Crystal & Method & Remark & Result \\
\hline
HgI2 on PbBi2Te4 & r2SCAN+rVV10 with HSE06 band edges & this method failed a lab check: barrier for holes & valence-band edge of PbBi$_2$Te$_4$ above that of HgI$_2$ 0.878 eV \\
SnSe$_2$/MoS$_2$ bilayer & r2SCAN+rVV10 with HSE06 band edges & this method failed a lab check: barrier for holes & valence-band edge of MoS$_2$ above that of SnSe$_2$ 0.271 eV \\
WSe$_2$/ZrSe$_3$ bilayer & r2SCAN+rVV10 with HSE06 band edges & this method failed a lab check: barrier for holes & valence-band edge of ZrSe$_3$ above that of WSe$_2$ -0.534 eV \\
MoTeS on HfS2 & r2SCAN+rVV10 with HSE06 band edges & this method failed a lab check: barrier for holes & valence-band edge of HfS$_2$ above that of MoTeS -0.629 eV \\
MgI$_2$/GeH bilayer & r2SCAN+rVV10 with HSE06 band edges & this method failed a lab check: barrier for holes & valence-band edge of GeH above that of MgI$_2$ 1.63 eV \\
LaOCl on PtS2 & r2SCAN+rVV10 with HSE06 band edges & this method failed a lab check: barrier for holes & valence-band edge of PtS$_2$ above that of LaOCl 1.16 eV \\
SnS$_2$/In2Se3-tet bilayer & r2SCAN+rVV10 with HSE06 band edges & this method failed a lab check: barrier for holes & valence-band edge of In$_2$Se$_3$-tet above that of SnS$_2$ 1.86 eV \\
MoTeS/Mo$_{0.25}$W$_{0.75}$Se$_2$ bilayer & r2SCAN+rVV10 with HSE06 band edges & this method failed a lab check: barrier for holes & valence-band edge of Mo$_{0.25}$W$_{0.75}$Se$_2$ above that of MoTeS 0.854 eV \\